{"formula": "InCuNi₂Sb", "sg": "P3m1, trigonal", "xc": "PBEsol", "unit-cell parameter a [Å]": 4.155, "c [Å]": 5.209, "ρ_calc [g cm⁻³]": 8.903, "mean nearest-neighbour (NN) spacing [Å]": 2.515}
{"formula": "Ga5AlN6", "sg": "P3m1", "case": "+0.8% biaxial strain in the (0001) plane", "xc": "GFN1-xTB (tight binding)", "strain energy [meV/atom]": 1.090, "average of the two in-plane principal stresses (tension taken as positive) [GPa]": 1.661}